Calculated properties

## dissociation of adsorbed MoO2Br2 into adsorbed MoOBr2 and O on B-precovered Mo(110) (23.2 B atoms per nm²), 1.12 nm² cell
rev-vdW-DF2 results
remark: this method missed its lab check on clean surfaces' barriers
energy of the transition state relative to the gas-phase reactant: -1.67 eV
energy of the transition state less that on the clean surface, both relative to the gas: 3.41 eV